Calculated properties

We ran RPBE//rev-vdW-DF2 on H2* → 2 H* on the (110) facet of Al3Ti, Al-terminated and precovered with 17.1 Al per nm² (1.4 nm² of surface per periodic cell) (remark: DFT didn't follow the whole path; the clean surface's value is doubtful; it binds differently on the clean surface) and found that its change in transition-state energy from the clean surface, with both energies relative to the gas is 0.60 eV. When the reaction CH3CH2I* → CH2CH2I* + H* on Ru(0001) precovered with 1.3 PhEt per nm² (1.59 nm² cell, PhEt: ethylbenzene) is calculated with RPBE//rev-vdW-DF2 (remark: a reactant or product has no intact minimum; the clean surface's cell may differ in width; the clean surface's value is doubtful; further bonds break past the saddle), the change in transition-state energy from the clean surface, with both energies relative to the gas is 0.35 eV.